Calculated properties

compound	space group	method	ΔE vs. fluorite phase [meV atom⁻¹]
orthorhombic-I zirconium oxide	Pbca, No. 61	rigid-ion Morse (force field)	-5.65